Computed values

formula & space group & functional & remark & formation energy [eV atom⁻¹] & expt. \\
\hline
Ba$_{2}$AuSi & R3m & optB86b-vdW & - & -0.52 & - \\
Ti$_{3}$NbC$_{2}$N$_{2}$ & Cmmm & r2SCAN meta-GGA & - & -1.40 & - \\
CdTiO$_{3}$ & Cmc2$_{1}$ & vdW-DF2 & - & -2.50 & CdTiO3 (phase not stated): formation enthalpy -1231 kJ/mol (298 K) \\
LiNaHgF$_{6}$ & P312 & SevenNet-0 (machine-learned potential) & doubtful: it relaxed to a cell whose proportions differ from the given one's by over 8% & -1.69 & - \\
ZrAuAl$_{2}$ & P4/mmm & HSE06 hybrid DFT & - & -0.62 & - \\
BaPdInGa & R3m & DFT (PBEsol) & - & -0.55 & - \\
Li2SnF6 & P-31m & DFT-LDA & doubtful: it includes the strain energy of another functional's geometry & -2.99 & - \\
LuGa3Al2 & P-3m1 & DFT (PBEsol) & - & -0.30 & - \\
Sn$_{2}$CSi & R3m & DFT-LDA & - & 0.61 & - \\
TaWMo$_{2}$ & C2/m & HSE06 hybrid DFT & - & -0.09 & - \\
Sc$_{4}$S$_{3}$O$_{4}$ & Amm2 & r2SCAN meta-GGA & - & -3.01 & - \\
stannite Cu$_{2}$CdSnS$_{4}$ & I$\bar{4}$2m & MS-PBEl & - & -0.33 & - \\
InBPSb & R3m & MACE-MPA-0 (machine-learned potential) & - & 0.27 & - \\
TiSi2C3 & P3m1 & r2SCAN meta-GGA & - & -0.27 & - \\
CoGaF$_{6}$ & R$\bar{3}$ & SCAN+rVV10 & doubtful: it includes the strain energy of another functional's geometry & -2.48 & - \\
cubic antiperovskite Mg$_{3}$NP & - & DFT-LDA & - & -0.76 & - \\